Task: estimate the DFT (r2SCAN) result for a neutral platinum monovacancy in zirconium tantalum platinum selenide ZrTa₂Pt₂Se₁₀ (P-3m1) (45-atom cell).
Answer: DOS within ~0.4 eV of EF 0.334 states/eV per atom